DFT results

## Y$_{4}$NbN$_{5}$ (31$\bar{2}$) surface (space group C2/m)
r2SCAN meta-GGA results
work function: 1.79 eV

## α-zinc orthovanadate
r2SCAN meta-GGA results
net moment: 0.00 μB per atom

## LiGe$_{2}$As$_{2}$ (space group R$\bar{3}$m)
rev-vdW-DF2 results
net moment: 0.00 μB per atom

## TlCdAsSe3 (space group Pmn21), temperature: 300
r²SCAN+rVV10 results
lattice thermal conductivity along c at 300 K by the Boltzmann equation in r2SCAN: 0.43 W/(m K)

## CoCu$_{2}$Ga$_{2}$ (space group I4/mmm)
r2SCAN meta-GGA results
density: 8.90 g/cm³
energy above competing phases: 40 meV/atom
cohesive energy: 3.75 eV/atom
states at Fermi level: 0.27 per eV per atom

## V$_{3}$SbO$_{10}$ (space group P1)
r2SCAN meta-GGA results
bulk modulus: 124 GPa

## Zr$_{2}$Ni$_{2}$InBi (space group I$\bar{4}$2d)
r²SCAN+rVV10 results
shear modulus: 73 GPa
Young's modulus: 183 GPa

## PbMgSi$_{2}$O$_{6}$ (space group C2/c)
DD-RSH-CAM with spin-orbit coupling results
computed band gap: 6.21 eV